Computed values

indium gallium zinc oxide (InGaZnO4), O recoil, layered, Ga/Zn-ordered structure, axes b < a < c, bonded to 3 In and 1 Zn, 182-atom cell at 0 K, kicked about 3° off [010], 43° from pointing at a bonded neighbour, on a line that passes 0.2 Å from the O atom 3.3 Å ahead, one trajectory after a recoil of 14.3 eV / r2SCAN molecular dynamics / final distance of the struck atom from its site: 3.7 Å